First-principles data

elementary step Ti(HCl)NCl3* → TiNCl3* + HCl* on TiN(100) with mixed N/Ti termination / optB88-vdW//rev-vdW-DF2 (remark: the same calculation in rev-vdW-DF2 missed its lab check; freeing the products takes more than this barrier; only an estimate, as no saddle converged; a reactant or product has no intact minimum) / activation barrier from the adsorbed reactant: 0.21 eV
Zn at the bcc Mo Σ5 (310)[001] symmetric tilt GB, on the Mo site under the strongest compression, 1 solute/0.78 nm² / r2SCAN (remark: this method missed its lab check) / segregation energy from a substitutional site in bulk Mo (negative if bound): 0.07 eV
a-InGaZnO4 at a low density of 5.53 g/cm³, In atom (bonded to 5 O; to 6 O without the defect; 2.62 Å from the defect) at an O vacancy (charge +2; the missing O was bonded to 2 In and 2 Ga; nearest metals In at 2.3 Å, Ga at 2.5 Å, In at 2.6 Å, Ga at 3.0 Å and Ga at 3.3 Å) / r2SCAN (remark: not checked against measurements; a learned potential made the glass; without the cell's charged background, about 0.2 eV higher per unit of positive charge; with the core hole its sign may differ) / initial-state In 1s binding-energy shift (relative to its element's mean in the defect-free film): 0.19 eV / initial-state In 1s binding-energy shift (relative to the same atom without the defect): 0.28 eV
Cu (111), bare, tetrakis(tert-butoxo)hafnium adsorbed on a full inhibitor layer of 3-hexyne (bound by hexyne → C6H9* + ½ H2; 2.7 per nm²), less one molecule per cell,, supercell area 1.48 nm², p_gas = 10 Pa / transition-state theory on rev-vdW-DF2//r2SCAN+rVV10 (remark: not checked against measurements; with estimated vibrations) / log10 of the equilibrium fractional coverage by the intact molecule, ignoring reactions (250 °C): -9.5
MgAl2O4 spinel (space group No. 227), substitutional Hf impurity at the Al site (Hf_{Al}), Δμi = 0 for all elements, relative to the elemental phases / rev-vdW-DF2 with HSE06 band edges (remark: not checked against measurements) / formation energy with Fermi level in mid gap: 0.28 eV / most stable charge with Fermi level in mid gap: 1 e
gaseous SnFCl3⁻, doublet, anion of: trichlorofluorotin / ωB97X-D3(BJ) / zero-point energy: 0.116 eV / lowest harmonic wavenumber: 23 cm-1 / highest harmonic wavenumber: 570 cm-1
theta-Al2O3, H interstitial (H_{i}), charge 0, spin 1/2, about Cs symmetry, nucleus: Al with 6 O at 1.85 to 2.01 Å, 4.01 Å from the atom with the most spin, mean of 2 alike / r2SCAN on HSE06 geometries (remark: this charge is never the stable one; the isotropic part lacks core polarization) / isotropic ²⁷Al hyperfine coupling a: 18.0 MHz / axial ²⁷Al hyperfine coupling b (A∥ = a + 2b): 1.34 MHz
β-Si3N4 (space group No. 176), P–P complex (P_{Si}–P_{Si}), q = 0 / r2SCAN (remark: such values missed their lab check) / initial-state Si 2p binding-energy shift from the perfect crystal (mean over 2 atoms 3.1 Å from the defect's centre): -0.02 eV / initial-state N 1s binding-energy shift from the perfect crystal (one atom 3.5 Å from the defect's centre): 0.02 eV / initial-state Si 2p binding-energy shift from the perfect crystal (mean over 2 atoms 3.6 Å from the defect's centre): -0.04 eV / initial-state N 1s binding-energy shift from the perfect crystal (mean over 2 atoms 3.7 Å from the defect's centre): 0.59 eV / initial-state N 1s binding-energy shift from the perfect crystal (one atom 4.2 Å from the defect's centre): -0.37 eV